Formula  Space group  System  Functional  Remark  Result
O vacancy near the interface in Al2O3/SiO2/Si(001)  -  0.9 Å into the amorphous SiO2 from interface 4, the lower (001) face of Si against SiO2, at a site bonded to 2 Si  TASK  one site in one model; a metastable level in HSE06; includes a wider rearrangement of the stack; not converged with the cell's size; the same calculation in HSE06 missed its lab check  thermodynamic transition level ε(+2/+1) relative to the Si valence band maximum 0.01 eV
bare W(110) slab  -  C atom (bonded to H and 2 C, and to 2 W of the surface) of intact adsorbed ZrCp(NMe2)3, coverage 0.88 per nm²  r2SCAN ΔSCF on r2SCAN+rVV10 geometries  not checked against measurements; partly dissociated, with a bond stretched by over 18%  core-level C 1s binding-energy shift (relative to C bonded to H, 2 C and Zr in gaseous ZrCp(NMe2)3, after adding the adsorbate-free surface's work function) -0.31 eV; initial-state part of the C 1s shift (relative to C bonded to H, 2 C and Zr in gaseous ZrCp(NMe2)3, after adding the adsorbate-free surface's work function) 2.34 eV; final-state (screening) part of the C 1s shift (relative to C bonded to H, 2 C and Zr in gaseous ZrCp(NMe2)3, after adding the adsorbate-free surface's work function) -2.65 eV
amorphous phase of In-Ga-Zn-O with 1:3:6 cation stoichiometry  -  O atom (bonded to 1 In, 1 Ga and 1 Zn; 3.14 Å from the defect) at an O vacancy with one H 2.4 Å away (charge -1; as H on metal; the missing O was bonded to 2 In, 1 Ga and 1 Zn; the metals nearest to the vacant site are In at 1.7 Å, Ga at 1.9 Å, Zn at 2.3 Å, In at 2.6 Å and Zn at 3.4 Å)  DFT-r2SCAN  not checked against measurements; a learned potential made the glass; it may ionize in a larger cell; metals trap two of the electrons, and in HSE06 such forms are almost never as stable as charge +1; without the cell's charged background, about 0.2 eV higher per unit of positive charge; with the core hole its sign may differ  ΔE_B(O 1s, initial state) with respect to the pristine-film O average -0.38 eV; initial-state O 1s core-level shift (CLS) from the same atom's binding energy in the pristine structure -0.08 eV
amorphous phase of In-Ga-Zn-O with 3:1:2 cation stoichiometry  -  O atom (neighbours Zn at 1.92 Å (which has 4 O), Ga at 2.06 Å (5 O), In at 2.11 Å (6 O), In at 2.12 Å (6 O)), defect-free, quenched sample 7, 1 eV broadening, energy scale calibrated to ZnO's measured peak  LAK with a full core hole on r2SCAN geometries  not checked against measurements; a learned potential made the glass  cross section at the 1st of 3 maxima in the O K-edge NEXAFS spectrum 0.97 Mb; cross section at the 2nd of 3 maxima in the O K-edge NEXAFS 0.92 Mb; O K-edge NEXAFS cross section at the 3rd of 3 maxima 0.35 Mb
amorphous In-Ga-Zn oxide (In:Ga:Zn = 2:1:3)  -  Zn atom (bonded to 4 O at 1.97 to 2.06 Å), defect-free, quenched sample 4  DFT-r2SCAN  such values missed their lab check; a learned potential made the glass  ⁶⁷Zn quadrupolar coupling constant C_Q -10.6 MHz; η (EFG) 0.82
OH-terminated Si(111) (one OH per surface Si atom)  -  band of the Si-O stretch of OH bonded to Si (mixed with the motion of the slab's own bonds; the lower in wavenumber of 2 such; 7 modes per cell) at the reacting site before the step O-H* + HfCl4 → O-HfCl3* + HCl, 1.2 nm² cell  rev-vdW-DF2  an idealized termination  mean bond distance of the stretching bonds 1.688 angstrom
zinc-blende SiGe  F-43m, #216  Au-on-Si substitution, an ordered alloy, charge 0, spin 1/2, about Cs symmetry, nucleus: Au with 4 Ge at 2.43 to 2.51 Å, part of the defect, 2.5 Å from the atom with the most spin  DFT-HSE06  not the lowest state that a search found; the ground state is unsure; sensitive to the k-mesh  net unpaired spin inside the atomic Voronoi polyhedron 0.165 electrons; net s-electron spin within the atom's projector augmented-wave sphere -0.003 electrons; net p-electron spin within the atom's projector augmented-wave sphere 0.067 electrons; N_d↑ − N_d↓ in the atom's PAW sphere 0.043 electrons
hydroxylated α-Al2O3(0001), with 15.3 bridging OH per nm²  -  N atom (in a molecule with no bond to the surface; bonded to H, N and C; donating an H bond to O) of intact adsorbed benzotriazole, coverage 0.73 per nm²  r2SCAN+rVV10  -  bond distance R(N–H) 1.03 angstrom; bond length d(N-N) 1.35 angstrom; bond distance R(N–C) 1.36 angstrom; H···O hydrogen-bond length (as donor) 1.89 angstrom; Δz above the uppermost heavy atom of the adsorbate-free surface 2.5 angstrom
the reaction NH3* + I* → NH2* + HI* on Co/Si-terminated CoSi2(110)  -  -  r2SCAN+rVV10//rev-vdW-DF2  the same calculation in rev-vdW-DF2 missed its lab check  transition-state energy relative to the separately adsorbed reactants 1.60 eV
amorphous-phase Al3O3N  -  one triplet O2 molecule, at one cell's lowest site, centred 2.18 Å from the nearest atom of the undisturbed glass, closest contact O to Al 2.16 Å  PBE0-D3(BJ) on r2SCAN+rVV10 geometries  not checked against measurements; a learned potential made the glass; the search can miss sites where the gas takes an electron or reacts; the gas is partly an ion, which semilocal DFT favours; another electronic state may be lower  dissolution energy (referenced to the free gas, negative if favorable) 1.48 eV
reconstructed amorphous SiO2 with OH, then OH replaced by Cl at 0.7 per nm²  -  recoil ejection of Cl from the surface, kick along the outward normal to the Cl atom, which has 1 Cl-Si bond to the surface and lies 0.81 Å below the highest atom, 1.45 nm² cell at 0 K  DFT-r2SCAN  a learned potential made the glass  r(Cl–Si) of the bond to the substrate prior to the kick 2.02 angstrom; net atomic charge from Bader analysis of the Cl atom about to be kicked -0.74 e; average QTAIM charge of the Si atoms directly bonded to it before the impulse 3.17 e
monoclinic hafnium oxide  -  complex formed by a La-on-Hf substitution and a W-on-Hf substitution, charge -2, spin 3/2, about C1 symmetry, nucleus: O with 3 Hf at 2.03 to 2.13 Å, 2.86 Å from the atom with the most spin  DFT-HSE06  -  oxygen-17 hyperfine interaction tensor eigenvalue closest to zero -6.04 MHz; ¹⁷O principal hyperfine coupling constant (middle by magnitude) -6.21 MHz; largest-magnitude principal value of the ¹⁷O hyperfine tensor -10.1 MHz; core spin-polarisation contribution to A_iso(¹⁷O) 0.78 MHz
β-Si3N4 (10-10) surface without adsorbates  -  Cl atom (bonded to Si, and to Si of the surface) of intact adsorbed SiH2Cl2, coverage 0.76 per nm²  PBEsol ΔSCF on r2SCAN+rVV10 geometries  its lab check passed, but had no case like this; at best metastable, as a reacted form is lower  Cl 2p3/2 BE (vs. E_vac of the adsorbate-free surface, one-point calibration to experiment) 206.68 eV
aqueous reaction of the HF2⁻ ion with B(OH)2-OSi(OH)3 (a model cluster for borosilicate glass) that breaks the B–O bond  -  2 further explicit waters, etchant at 1 mol/L, associative path  ωB97M-V/SMD//B3LYP-D4  this method missed its lab check; the change with temperature is unreliable  maximum Gibbs energy rise from the reactants or any minimum to a later transition state at 80 °C 56.4 kJ/mol; log10 of the Eyring rate constant per bond (s⁻¹) at 80 °C and 1 M etchant 4.5
vacancy-compensated Tb-doped Pca2₁ ZrO2, Tb on 12.5% of cation sites and vacancies on 3.12% of O sites  -  stress-free, one quasi-random Zr28Tb4O62 cell  DFT (LDA)  not checked against measurements; a more distorted form of the stress-free polar phase is lower  a-axis length 5.226 angstrom; unit-cell edge b 5.061 angstrom; c-axis lattice constant 5.109 angstrom
the reaction cyclo[CH2CHCHCHCHCH]* → C6H6* + H* on Al/Ru-terminated RuAl(110)  -  -  harmonic transition-state theory on r2SCAN+rVV10//rev-vdW-DF2  the same calculation in rev-vdW-DF2 missed its lab check on barriers; the slab's lower magnetic state isn't used  200 °C forward rate constant, log10(k/s⁻¹) 8.0; 300 °C forward rate constant, log10(k/s⁻¹) 8.9; 400 °C forward rate constant, log10(k/s⁻¹) 9.6; log10 of the reverse rate constant in s⁻¹ at 300 °C, per site at unit coverages 1.9